First-principles data

amorphous InGaZnO4 (cooled at 3 K/ps), Ga atom (bonded to 4 O; 3.33 Å from the defect) at an O vacancy holding two H (charge +2; as one H on metal and a hydroxyl; the missing O was bonded to 2 In and 1 Ga; nearest metals Ga at 1.9 Å, In at 2.0 Å, In at 2.3 Å, Ga at 3.3 Å and Zn at 3.6 Å) | r2SCAN meta-GGA (remark: not checked against measurements; a learned potential made the glass; without the cell's charged background, about 0.2 eV higher per unit of positive charge; with the core hole its sign may differ) | Ga 1s XPS binding energy shift (initial-state approximation) referenced to the mean of all Ga sites in the defect-free film: -0.02 eV | Ga 1s binding energy shift in the initial-state approximation, relative to the same atom without the defect: -0.08 eV
amorphous In-Ga-Zn oxide (In:Ga:Zn = 1:3:2), Ga atom (bonded to 4 O; 3.42 Å from the defect) at interstitial H (charge -1; as H on metal; nearest metals Ga at 1.6 Å, Ga at 2.5 Å, Zn at 2.8 Å, Zn at 2.9 Å and Zn at 3.4 Å) | r2SCAN meta-GGA (remark: not checked against measurements; a learned potential made the glass; usually not the lowest form at this charge; includes a lasting rearrangement of the glass; without the cell's charged background, about 0.2 eV higher per unit of positive charge; with the core hole its sign may differ) | Ga 1s XPS binding energy shift (initial-state approximation) referenced to the mean of all Ga sites in the defect-free film: -0.05 eV | Ga 1s binding energy shift in the initial-state approximation, relative to the same atom without the defect: -0.11 eV
a-In-Ga-O (cation ratio In:Ga = 1:1), Ga atom (bonded to 5 O; to 4 O without the defect; 2.54 Å from the defect) at interstitial H (charge -1; as a hydroxyl; nearest metals Ga at 2.5 Å, In at 2.7 Å, Ga at 2.8 Å, In at 3.1 Å and Ga at 3.3 Å) | r2SCAN meta-GGA (remark: not checked against measurements; a learned potential made the glass; it may ionize in a larger cell; metals trap two of the electrons, and in HSE06 such forms are almost never as stable as charge +1; includes a lasting rearrangement of the glass; without the cell's charged background, about 0.2 eV higher per unit of positive charge; with the core hole its sign may differ) | Ga 1s XPS binding energy shift (initial-state approximation) referenced to the mean of all Ga sites in the defect-free film: 0.05 eV | Ga 1s binding energy shift in the initial-state approximation, relative to the same atom without the defect: -0.16 eV
amorphous Ga2O3, Ga atom (with a share of the trapped electrons; neighbours O at 1.88, 1.91 and 1.95 Å; nearest metal Ga at 2.44 Å; 3.81 Å from the defect) at interstitial H (charge -1; as a hydroxyl; nearest metals Ga at 2.4 Å, Ga at 2.5 Å, Ga at 2.5 Å, Ga at 2.6 Å and Ga at 2.7 Å) | r2SCAN meta-GGA (remark: not checked against measurements; a learned potential made the glass; metals trap two of the electrons, and in HSE06 such forms are almost never as stable as charge +1; includes a lasting rearrangement of the glass; without the cell's charged background, about 0.2 eV higher per unit of positive charge; with the core hole its sign may differ) | Ga 1s XPS binding energy shift (initial-state approximation) referenced to the mean of all Ga sites in the defect-free film: 0.05 eV | Ga 1s binding energy shift in the initial-state approximation, relative to the same atom without the defect: -0.21 eV
a-Ga-Zn-O (cation ratio Ga:Zn = 1:2), Ga atom (with a share of the trapped electrons; neighbours O at 1.86, 1.89 and 1.97 Å; nearest metal Zn at 2.35 Å; 3.22 Å from the defect) at an O vacancy holding one H (charge -1; as H on metal; the missing O was bonded to 2 Ga and 1 Zn; nearest metals Zn at 1.6 Å, Ga at 1.8 Å, Zn at 3.0 Å, Ga at 3.2 Å and Zn at 3.3 Å) | r2SCAN meta-GGA (remark: not checked against measurements; a learned potential made the glass; metals trap two of the electrons, and in HSE06 such forms are almost never as stable as charge +1; without the cell's charged background, about 0.2 eV higher per unit of positive charge; with the core hole its sign may differ) | Ga 1s XPS binding energy shift (initial-state approximation) referenced to the mean of all Ga sites in the defect-free film: -0.07 eV | Ga 1s binding energy shift in the initial-state approximation, relative to the same atom without the defect: -0.48 eV
amorphous phase of In-Ga-Zn-O with 2:1:1 cation stoichiometry, Ga atom (bonded to 4 O; 2.73 Å from the defect) at an O vacancy (charge +2; the missing O was bonded to 2 In and 1 Zn; nearest metals In at 2.5 Å, In at 2.5 Å, Zn at 2.6 Å, Ga at 2.7 Å and Ga at 3.4 Å) | r2SCAN meta-GGA (remark: not checked against measurements; a learned potential made the glass; without the cell's charged background, about 0.2 eV higher per unit of positive charge; with the core hole its sign may differ) | Ga 1s XPS binding energy shift (initial-state approximation) referenced to the mean of all Ga sites in the defect-free film: 0.17 eV | Ga 1s binding energy shift in the initial-state approximation, relative to the same atom without the defect: 0.21 eV
amorphous phase of In-Ga-Zn-O with 1:1:2 cation stoichiometry, Ga atom (bonded to 4 O and 1 H; to 5 O without the defect; 1.82 Å from the defect) at an O vacancy holding one H (charge +1; as H on metal; the missing O was bonded to 2 Ga and 1 Zn; nearest metals Ga at 1.7 Å, Ga at 1.9 Å, Zn at 2.0 Å, In at 3.2 Å and Zn at 3.4 Å) | r2SCAN meta-GGA (remark: not checked against measurements; a learned potential made the glass; without the cell's charged background, about 0.2 eV higher per unit of positive charge; with the core hole its sign may differ) | Ga 1s XPS binding energy shift (initial-state approximation) referenced to the mean of all Ga sites in the defect-free film: 0.84 eV | Ga 1s binding energy shift in the initial-state approximation, relative to the same atom without the defect: 1.05 eV
amorphous phase of In-Ga-Zn-O with 2:1:2 cation stoichiometry, Ga atom (bonded to 5 O; 2.94 Å from the defect) at interstitial H (charge -1; as a hydroxyl; nearest metals Ga at 2.4 Å, Zn at 2.4 Å, Zn at 2.6 Å, Zn at 2.7 Å and Zn at 2.9 Å) | r2SCAN meta-GGA (remark: not checked against measurements; a learned potential made the glass; metals trap two of the electrons, and in HSE06 such forms are almost never as stable as charge +1; includes a lasting rearrangement of the glass; without the cell's charged background, about 0.2 eV higher per unit of positive charge; with the core hole its sign may differ) | Ga 1s XPS binding energy shift (initial-state approximation) referenced to the mean of all Ga sites in the defect-free film: 0.14 eV | Ga 1s binding energy shift in the initial-state approximation, relative to the same atom without the defect: 0.16 eV